| Formula | Space group | System | Functional | Remark | Result |
|---|---|---|---|---|---|
| Ta migration along the hcp Ru (20-21)[1-210] symmetric tilt GB | - | - | RPBE | the same calculation in r2SCAN missed its lab check | sum of migration energy along [1-210] and any defect formation energy 3.18 eV; sum of migration energy along [10-1-4] and any defect formation energy 4.27 eV; minimum activation energy over directions, referenced to bulk diffusion -1.56 eV; lowest grain-boundary diffusion activation energy relative to bulk, including the segregation energy -2.07 eV |
| stibnite Sb2S3 | Pnma | La on Sb's site, on the 4c site with 6 S neighbours at a mean 2.84 Å | r2SCAN+rVV10 | - | d_NN(La–S) at q = +2 2.86 Å; off-center displacement of La (charge state +2) 0.74 Å; d_NN(La–S) at q = 0 2.90 Å; off-center displacement of La (charge state 0) 0.52 Å; d_NN(La–S) at q = -2 2.89 Å; off-center displacement of La (charge state -2) 0.57 Å |